GaIn<sub>6</sub>N<sub>7</sub> (space group R-3, no. 148), neutral H<sub>i</sub>, 28-atom cell by HSE06 hybrid DFT → computed largest gap near E<sub>F</sub> 0.984 eV, computed energy of the lowest unoccupied state relative to the highest occupied state 0.000 eV
EuMg2Sb2 (space group P-3m1), neutral Kr_i defect, periodic cell with 30 atoms by HSE06 hybrid DFT → density of electronic states g(E) within roughly 0.4 eV on either side of the Fermi level 0.009 states/eV per atom, M<sub>tot</sub> per cell 42 μ_B, maximum atom-resolved spin moment 6.982 μ_B
ordered Pb<sub>5</sub>MgTe<sub>2.5</sub>Se<sub>3</sub>S<sub>0.5</sub> (space group I4mm, no. 107) by PET-OMat-S (machine-learned potential) → ω<sub>max</sub>(Γ) of the simulation cell 279.3 1/cm
SrCaRh2Ge2 (space group P4mm), Cd substituting for Ca, 1 in 4 by PET-OMAD-S (machine-learned potential) → ΔE<sub>sub</sub> 1.12 eV
In4GaP4As (space group Imm2), (010) surface, 6.2 Å film by GGA-PBEsol → γ<sub>surf</sub> 0.72 J/m2
Hf2S3Se (space group Pm), neutral Hf interstitial, 24-atom cell, from the pure elements by r²SCAN+D3(BJ)-ATM → energy of formation -0.85 eV
Sn<sub>4</sub>ZnRu (space group I4/mcm, no. 140), neutral Zn<sub>Sn</sub>, 24-atom cell by HSE06 hybrid DFT (remark: doubtful) → density of electronic states g(E) within roughly 0.4 eV on either side of the Fermi level 0.177 states/eV per atom
Bi<sub>2</sub>AgPtO<sub>6</sub> (space group R3, no. 146), neutral H<sub>i</sub>, 30-atom cell by r2SCAN meta-GGA (remark: doubtful: the average over energy may be far from the value at the Fermi level itself, and can even change the other way) → density of electronic states g(E) within roughly 0.4 eV on either side of the Fermi level 0.300 states/eV per atom